Computed values

Formula, Symmetry, Case, Method, Remark, Result
Ca2NF, No. 227, "O_{F} center, optimal growth conditions for forming the defect", r2SCAN with HSE06 band edges, further charges may be stable, formation energy with Fermi level in mid gap 0.22 eV
TiVMoMn, P4mm, -, DFT (r2SCAN), -, fastest magnon speed 50 km/s